Simulation summary

BiCuTe in No. 15, at the lattice parameters of AuBiTe by DFT (PBEsol) (remark: doubtful: it relaxed to a cell whose proportions differ from the given one's by over 8%) → B_0 9 GPa
Co3PtZr2Si4 in No. 115 by DFT (PBEsol) → B_0 203 GPa